Relaxed structures from a DFT study of an ordered monolayer of the amine C10H6F17N (R-NH2 → RNH2*, R = 1H,1H,2H,2H-perfluorodecyl) on bare Ti(0001)

They can include metastable forms, forms that only their symmetry keeps from distorting, and reference structures, such as a clean host or a free molecule. Many lattices were held, and may come from another functional. Learned potentials proposed many of the starting structures, and made any amorphous part.

A slab (10 C, 17 F, 6 H, 1 N and 16 Ti atoms), relaxed in rev-vdW-DF2 with the first 8 atoms held:
50
Lattice="5.8552 0 0 -2.9276 5.0707 0 0 0 42" pbc="T T F"
Ti 0 1.69 1
Ti 2.928 1.69 1
Ti -1.464 4.226 1
Ti 1.464 4.226 1
Ti 1.464 0.845 3.313
Ti 4.391 0.845 3.313
Ti 0 3.381 3.313
Ti 2.928 3.381 3.313
Ti -1.482 4.218 5.593
Ti -0.035 1.675 5.734
Ti 2.976 1.67 5.694
Ti 1.466 4.271 5.699
Ti 1.512 0.806 7.79
Ti 2.954 3.392 7.786
Ti -0.034 3.452 7.796
Ti 4.365 0.834 8.236
N 4.477 0.95 10.471
H 0.502 1.877 10.455
H 3.858 1.764 10.616
H 4.001 0.129 10.867
H 0.493 0.21 11.054
C -0.054 1.166 11.094
F 1.871 2.972 12.247
C -0.145 1.714 12.524
H -0.742 2.643 12.537
F 2.036 0.916 13.07
C 1.231 2.044 13.064
H 5.231 0.992 13.205
F 3.32 3.703 14.43
F 0.537 3.848 14.411
C 1.188 2.643 14.505
C 2.562 2.877 15.221
F 3.196 1.675 15.334
F 0.437 1.798 15.28
F 1.903 4.767 16.514
C 2.449 3.525 16.653
F -1.201 4.431 16.657
F 1.615 2.752 17.408
C -2.039 3.664 17.418
F 4.357 2.422 17.564
F 0.229 0.489 18.722
C -2.152 4.316 18.846
F 2.973 0.191 18.868
F 2.879 3.542 19.612
C -0.785 4.46 19.6
F -0.213 3.23 19.735
C 2.052 0.01 21.036
F 1.516 1.248 21.002
F 3.31 0.096 21.529
F -1.611 4.302 21.856

A slab (10 C, 17 F, 6 H, 1 N and 16 Ti atoms), relaxed in rev-vdW-DF2 with the first 8 atoms held:
50
Lattice="-5.8552 0 0 0 -5.0707 0 0 0 42" pbc="T T F"
Ti -2.928 -3.381 1
Ti 0 -3.381 1
Ti -4.391 -0.845 1
Ti -1.464 -0.845 1
Ti -4.391 -4.226 3.313
Ti -1.464 -4.226 3.313
Ti -2.928 -1.69 3.313
Ti 0 -1.69 3.313
Ti -0.002 -3.483 5.621
Ti -2.941 -3.266 5.68
Ti -1.555 -0.865 5.713
Ti -4.31 -0.847 5.7
Ti -5.845 -1.737 7.728
Ti -4.348 -4.188 7.797
Ti -1.516 -4.173 7.779
Ti -2.952 -1.676 8.281
N -2.901 -1.65 10.515
H -1.365 -0.247 10.735
H -3.164 -2.608 10.787
H -3.691 -1.036 10.761
H -0.864 -1.936 10.892
C -1.652 -1.217 11.175
F -0.264 -4.332 12.747
C -1.769 -1.105 12.7
F -5.256 -1.298 12.951
H -2.607 -0.445 12.985
H -1.947 -2.09 13.163
C -0.501 -0.519 13.283
C -0.546 -0.369 14.836
F -4.533 -3.956 14.879
F -1.496 -4.49 15.112
F -0.961 -1.563 15.362
F -4.185 -1.022 15.384
C -5.05 -5.044 15.529
C -5.174 -4.707 17.06
F -3.276 -3.268 17.147
F -0.149 -3.633 17.197
F -2.962 -0.35 17.612
F -5.729 -0.716 17.685
C -3.81 -4.363 17.766
C -3.934 -4.051 19.302
F -2.115 -2.503 19.43
F -4.811 -3.019 19.471
F -1.667 -4.648 19.804
F -4.423 -0.088 19.935
C -2.584 -3.654 19.993
C -2.681 -3.411 21.537
F -3.587 -2.452 21.823
F -1.466 -3.005 21.973
F -3.017 -4.544 22.187

A slab (10 C, 17 F, 6 H, 1 N and 16 Ti atoms), relaxed in rev-vdW-DF2 with the first 8 atoms held:
50
Lattice="5.8552 0 0 -2.9276 5.0707 0 0 0 42" pbc="T T F"
Ti 0 1.69 1
Ti 2.928 1.69 1
Ti -1.464 4.226 1
Ti 1.464 4.226 1
Ti 1.464 0.845 3.313
Ti 4.391 0.845 3.313
Ti 0 3.381 3.313
Ti 2.928 3.381 3.313
Ti 2.951 1.697 5.592
Ti 0.007 1.733 5.719
Ti -1.412 4.201 5.717
Ti 1.43 4.204 5.692
Ti 4.359 0.849 7.792
Ti 1.532 0.876 7.801
Ti 2.922 3.353 7.781
Ti 0.062 3.404 8.248
H -1.072 2.655 10.372
N -0.229 3.254 10.446
H -0.577 4.171 10.761
H 1.257 1.856 10.959
H 2.306 4.113 11.17
C 0.694 2.669 11.451
C 1.65 3.739 11.98
H 0.116 2.245 12.287
H 1.078 4.595 12.375
F 3.372 2.214 12.623
C 2.49 3.177 13.106
F -1.489 4.636 13.051
C 3.333 4.249 13.878
F 1.685 2.54 14.028
F 5.467 0.269 14.092
F -1.19 2.663 15.04
F 2.958 0.063 15.21
C -1.936 3.786 15.26
C -1.048 4.85 16.001
F 2.876 3.477 16.083
F 1.136 0.907 16.171
F 0.247 3.277 17.241
F 4.338 0.729 17.393
C -0.521 4.391 17.412
C 3.259 0.404 18.169
F -1.591 4.076 18.199
F 2.495 1.519 18.35
F 1.664 3.935 19.423
F -0.174 1.443 19.626
C 0.858 5.024 19.575
C 4.612 1.035 20.348
F -0.2 4.688 20.369
F 3.849 2.107 20.649
F 5.057 0.482 21.497

A slab (16 Ti atoms), relaxed in rev-vdW-DF2 with the first 8 atoms held:
16
Lattice="-5.8552 0 0 0 -5.0707 0 0 0 42" pbc="T T F"
Ti -2.928 -3.381 1
Ti 0 -3.381 1
Ti -4.391 -0.845 1
Ti -1.464 -0.845 1
Ti -4.391 -4.226 3.313
Ti -1.464 -4.226 3.313
Ti -2.928 -1.69 3.313
Ti 0 -1.69 3.313
Ti -5.852 -3.427 5.689
Ti -2.938 -3.357 5.694
Ti -1.492 -0.862 5.692
Ti -4.364 -0.844 5.692
Ti -4.387 -4.248 7.844
Ti -1.479 -4.248 7.827
Ti -5.853 -1.716 7.796
Ti -2.934 -1.709 7.875

A slab (10 C, 17 F, 6 H, 1 N and 20 Ti atoms), relaxed in rev-vdW-DF2 with the first 10 atoms held:
54
Lattice="-7.319 2.5354 0 0 -5.0707 0 0 0 42" pbc="T T F"
Ti -2.928 -3.38 1
Ti 0 -3.381 1
Ti -4.391 -0.845 1
Ti -1.464 -0.845 1
Ti -5.855 1.69 1
Ti -1.464 -4.226 3.313
Ti -5.855 -1.69 3.313
Ti -2.928 -1.69 3.313
Ti 0 -1.69 3.313
Ti -4.391 0.845 3.313
Ti -2.921 -3.231 5.697
Ti -7.255 -0.866 5.656
Ti -4.309 -0.857 5.711
Ti -1.551 -0.851 5.703
Ti -5.905 1.676 5.656
Ti -1.497 -4.177 7.766
Ti -5.775 -1.718 7.814
Ti -0.082 -1.705 7.792
Ti -4.352 0.893 7.763
Ti -2.934 -1.654 8.333
N -2.765 -1.394 10.546
H -1.739 -1.265 10.563
H -3.163 -0.458 10.701
H -5.148 -2.807 10.905
F -5.366 -0.306 11.202
H -2.745 -3.319 11.363
C -3.148 -2.33 11.635
C -4.654 -2.471 11.838
F -0.122 -4.796 12.046
C -5.319 -1.191 12.271
H -4.828 -3.239 12.608
F -0.097 -2.64 12.571
H -2.679 -2.022 12.581
C -6.793 -1.302 12.788
F -4.59 -0.537 13.266
F -2.001 -3.859 14.013
F -1.237 -0.86 14.247
C -6.959 -1.642 14.312
F -6.095 -2.652 14.644
C -1.1 -4.646 14.683
F -6.632 -0.535 15.036
F -3.232 -1.132 15.867
F -3.789 1.009 16.034
C -1.47 0.477 16.206
C -2.953 0.038 16.512
F -1.321 -3.315 16.655
F -0.604 -0.337 16.878
F -5.313 -1.354 17.642
C -3.256 -0.175 18.034
F -5.466 0.784 18.14
C -4.774 -0.352 18.375
F -2.611 -1.299 18.456
F -2.797 0.895 18.746
F -4.885 -0.662 19.684

A slab (10 C, 17 F, 6 H, 1 N and 20 Ti atoms), relaxed in rev-vdW-DF2 with the first 10 atoms held:
54
Lattice="-7.319 2.5354 0 0 -5.0707 0 0 0 42" pbc="T T F"
Ti -2.928 -3.38 1
Ti 0 -3.381 1
Ti -4.391 -0.845 1
Ti -1.464 -0.845 1
Ti -5.855 1.69 1
Ti -1.464 -4.226 3.313
Ti -5.855 -1.69 3.313
Ti -2.928 -1.69 3.313
Ti 0 -1.69 3.313
Ti -4.391 0.845 3.313
Ti -2.998 -3.384 5.667
Ti -0.002 -3.243 5.686
Ti -1.38 -0.862 5.697
Ti -4.321 -0.839 5.66
Ti -5.923 1.665 5.705
Ti -5.883 -1.655 7.747
Ti -1.429 -4.192 7.753
Ti -2.848 -1.697 7.814
Ti -4.468 0.825 7.839
Ti -7.306 0.884 8.307
N -0.117 -1.552 10.519
H -1.013 -1.036 10.55
H -5.579 -1.028 10.828
H -6.708 1.64 10.825
H -0.793 -3.501 10.891
C -0.198 -2.735 11.419
C -6.15 -0.794 11.75
F -4.792 1.18 11.902
H -0.726 -2.475 12.347
H -6.309 -1.73 12.31
F -3.315 -1.125 12.277
C -5.306 0.109 12.627
C -4.099 -0.626 13.29
F -2.455 -3.999 13.44
F -6.08 0.659 13.633
F -4.599 -1.676 14.01
C -3.192 0.234 14.236
F -1.608 -1.553 14.369
F -0.241 -4.373 14.859
C -2.215 -0.602 15.142
F -3.97 0.978 15.07
C -1.092 0.255 15.834
F -2.956 -1.217 16.104
F -6.973 0.956 16.296
F -1.683 -3.743 16.438
F -5.651 -1.629 16.658
C -0.248 -0.515 16.913
C -6.452 -2.193 17.605
F -1.081 -0.969 17.893
F -4.812 1.141 17.934
F -7.052 -1.204 18.332
C -5.514 -2.978 18.585
F -4.643 -2.094 19.124
F -6.221 1.517 19.58

A slab (10 C, 17 F, 6 H, 1 N and 20 Ti atoms), relaxed in rev-vdW-DF2 with the first 10 atoms held:
54
Lattice="-7.319 2.5354 0 0 -5.0707 0 0 0 42" pbc="T T F"
Ti -2.928 -3.38 1
Ti 0 -3.381 1
Ti -4.391 -0.845 1
Ti -1.464 -0.845 1
Ti -5.855 1.69 1
Ti -1.464 -4.226 3.313
Ti -5.855 -1.69 3.313
Ti -2.928 -1.69 3.313
Ti 0 -1.69 3.313
Ti -4.391 0.845 3.313
Ti -2.872 -3.389 5.655
Ti -4.463 -0.86 5.709
Ti -1.515 -0.867 5.658
Ti -7.223 -0.84 5.708
Ti -5.867 1.845 5.692
Ti -1.383 -4.247 7.789
Ti -3.001 -1.717 7.809
Ti -7.278 0.896 7.77
Ti -4.43 0.9 7.757
Ti -5.863 -1.617 8.333
N -5.697 -1.471 10.553
H -4.716 -1.139 10.552
H -1.08 -4.028 10.811
H -6.672 0.366 10.804
H -5.667 -2.416 10.962
C -6.517 -0.557 11.392
F -1.882 -1.763 11.624
C -0.544 -3.728 11.733
F -3.476 1.159 12.23
H -5.978 -0.304 12.319
H -0.405 -4.627 12.354
C -1.417 -2.743 12.48
C -2.639 -3.399 13.199
F -3.818 -1.363 13.366
F -0.689 -2.086 13.466
F -5.851 -2.68 13.814
F -2.162 0.656 13.977
C -3.486 -2.456 14.109
C -4.84 -3.081 14.649
F -4.768 0.635 14.594
F -2.72 -2.07 15.17
F -0.18 -4.657 15.849
C -5.207 -2.687 16.126
F -6.997 0.794 16.066
F -5.017 -1.349 16.301
C -6.699 2.054 16.499
F -4.366 -3.369 16.955
F -2.018 0.257 17.789
F -1.598 -1.889 18.015
C -7.026 2.13 18.025
C -1.212 -0.647 18.386
F -6.68 -1.702 18.487
F -6.302 1.187 18.692
F -1.35 -0.531 19.725

A slab (20 Ti atoms), relaxed in rev-vdW-DF2 with the first 10 atoms held:
20
Lattice="-7.319 2.5354 0 0 -5.0707 0 0 0 42" pbc="T T F"
Ti -2.928 -3.38 1
Ti 0 -3.381 1
Ti -4.391 -0.845 1
Ti -1.464 -0.845 1
Ti -5.855 1.69 1
Ti -1.464 -4.226 3.313
Ti -5.855 -1.69 3.313
Ti -2.928 -1.69 3.313
Ti 0 -1.69 3.313
Ti -4.391 0.845 3.313
Ti -2.935 -3.369 5.688
Ti -7.314 -0.811 5.692
Ti -4.374 -0.835 5.689
Ti -1.444 -0.842 5.694
Ti -5.865 1.692 5.694
Ti -1.461 -4.217 7.825
Ti -5.853 -1.684 7.826
Ti -2.919 -1.686 7.837
Ti -4.395 0.849 7.836
Ti -7.316 0.852 7.869

A slab (10 C, 17 F, 6 H, 1 N and 24 Ti atoms), relaxed in rev-vdW-DF2 with the first 12 atoms held:
58
Lattice="-8.7827 0 0 0 -5.0707 0 0 0 42" pbc="T T F"
Ti -5.855 -3.381 1
Ti -2.928 -3.381 1
Ti 0 -3.381 1
Ti -7.319 -0.845 1
Ti -4.391 -0.845 1
Ti -1.464 -0.845 1
Ti -7.319 -4.226 3.313
Ti -4.391 -4.226 3.313
Ti -1.464 -4.226 3.313
Ti -5.855 -1.69 3.313
Ti -2.928 -1.69 3.313
Ti 0 -1.69 3.313
Ti -8.69 -3.411 5.698
Ti -5.942 -3.416 5.699
Ti -2.935 -3.341 5.68
Ti -4.326 -0.903 5.672
Ti -1.521 -0.917 5.662
Ti -7.32 -0.721 5.685
Ti -1.416 -4.256 7.752
Ti -4.444 -4.236 7.765
Ti -8.732 -1.667 7.768
Ti -5.907 -1.671 7.761
Ti -2.917 -1.709 7.91
Ti -7.314 -4.175 8.311
N -7.516 -4.434 10.526
H -8.549 -4.408 10.553
H -7.263 -0.358 10.63
H -5.003 -3.315 10.807
F -5.072 -0.786 11.149
F -2.713 -4.213 11.518
H -7.323 -2.588 11.487
C -6.987 -3.624 11.654
C -5.466 -3.611 11.769
C -4.881 -4.937 12.174
F -2.905 -1.183 12.361
C -3.346 -4.964 12.473
H -5.184 -2.863 12.523
H -7.423 -3.968 12.603
F -1.116 -3.06 13.22
F -5.52 -0.406 13.287
F -0.696 -0.146 13.568
C -2.928 -4.455 13.901
C -1.395 -4.127 14.022
F -3.633 -3.321 14.204
F -7.848 -2.442 14.688
F -3.249 -0.347 14.812
F -7.443 -4.573 15.177
C -0.892 -3.787 15.473
C -8.138 -3.458 15.556
F -1.591 -2.704 15.926
F -5.581 -2.058 16.129
F -1.142 -4.852 16.284
F -5.466 -4.098 16.945
C -7.623 -3.024 16.97
C -6.064 -2.894 17.075
F -8.154 -1.807 17.277
F -8.019 -3.931 17.908
F -5.761 -2.393 18.293

A slab (10 C, 17 F, 6 H, 1 N and 24 Ti atoms), relaxed in rev-vdW-DF2 with the first 12 atoms held:
58
Lattice="-8.7827 0 0 0 -5.0707 0 0 0 42" pbc="T T F"
Ti -5.855 -3.381 1
Ti -2.928 -3.381 1
Ti 0 -3.381 1
Ti -7.319 -0.845 1
Ti -4.391 -0.845 1
Ti -1.464 -0.845 1
Ti -7.319 -4.226 3.313
Ti -4.391 -4.226 3.313
Ti -1.464 -4.226 3.313
Ti -5.855 -1.69 3.313
Ti -2.928 -1.69 3.313
Ti 0 -1.69 3.313
Ti -2.872 -3.457 5.667
Ti -0.079 -3.463 5.657
Ti -5.845 -3.261 5.684
Ti -7.232 -0.901 5.695
Ti -4.493 -0.874 5.712
Ti -1.47 -0.806 5.694
Ti -7.273 -4.213 7.735
Ti -8.728 -1.742 7.747
Ti -4.445 -4.201 7.778
Ti -2.989 -1.733 7.768
Ti -1.474 -4.235 7.93
Ti -5.873 -1.709 8.338
H -8.087 -2.954 10.412
N -5.815 -1.511 10.589
H -4.794 -1.448 10.724
H -6.17 -0.548 10.694
F -1.118 -4.565 10.911
C -7.906 -2.51 11.416
H -8.381 -1.517 11.415
H -5.917 -3.374 11.548
F -1.882 -2.577 11.55
C -6.402 -2.388 11.637
C -1.273 -3.716 11.996
F -3.182 -0.009 12.135
C -8.606 -3.355 12.454
H -6.187 -1.987 12.641
F -7.925 -4.55 12.663
C -2.263 -4.476 12.961
F -3.702 -2.61 13.368
F -1.562 -0.374 13.619
F -8.667 -2.725 13.682
F -5.076 -4.97 13.809
C -3.084 -3.647 14.014
C -4.208 -4.479 14.748
F -2.23 -3.151 14.948
F -5.685 -2.641 15.123
F -3.611 -0.448 15.397
F -6.999 -0.006 15.577
C -5.066 -3.667 15.785
C -6.177 -4.508 16.506
F -4.237 -3.15 16.734
F -7.806 -2.762 16.821
F -5.576 -0.421 17.237
C -7.095 -3.698 17.485
F -7.956 -4.567 18.062
F -6.368 -3.1 18.452

A slab (10 C, 17 F, 6 H, 1 N and 24 Ti atoms), relaxed in rev-vdW-DF2 with the first 12 atoms held:
58
Lattice="-1.4638 7.6061 0 -5.8552 0 0 0 0 42" pbc="T T F"
Ti -5.855 1.69 1
Ti -2.928 1.69 1
Ti -4.391 4.226 1
Ti -1.464 4.226 1
Ti -5.855 6.761 1
Ti -2.928 6.761 1
Ti -4.391 0.845 3.313
Ti -1.464 0.845 3.313
Ti -5.855 3.381 3.313
Ti -2.928 3.381 3.313
Ti -4.391 5.916 3.313
Ti -1.464 5.916 3.313
Ti -2.945 6.692 5.625
Ti -5.787 1.693 5.71
Ti -3.015 1.655 5.713
Ti -1.441 4.17 5.703
Ti -4.467 4.304 5.654
Ti -5.867 6.868 5.704
Ti -1.455 0.806 7.746
Ti -3.013 3.381 7.769
Ti -4.418 6 7.819
Ti -1.448 5.967 7.79
Ti -5.788 3.333 7.865
Ti -4.412 0.856 8.333
N -4.402 0.728 10.555
H -3.781 3.429 10.646
H -5.727 7.312 10.626
H -5.36 0.901 10.889
H -2.424 1.345 10.887
C -3.394 1.419 11.409
C -3.694 2.899 11.616
F -6.091 3.074 11.6
H -2.845 3.344 12.159
F -4.584 5.502 12.151
H -3.302 0.913 12.383
C -4.959 3.165 12.407
F -1.26 5.496 12.692
C -4.963 4.568 13.085
F -5.13 2.227 13.409
C -6.326 5.036 13.712
F -4.009 4.538 14.065
F -2.265 7.383 14.171
F -1.092 3.968 14.29
F -5.348 7.13 14.276
C -6.166 6.164 14.801
C -1.658 6.826 15.261
F -1.876 1.678 15.579
F -2.452 5.837 15.764
F -5.57 5.626 15.901
F -4.992 1.254 15.975
C -5.909 0.326 16.373
C -1.397 1.069 16.702
F -2.314 0.154 17.134
F -6.28 3.147 17.432
F -6.929 7.337 17.519
C -1.289 2.177 17.803
F -2.514 2.73 17.963
F -0.891 1.656 18.982
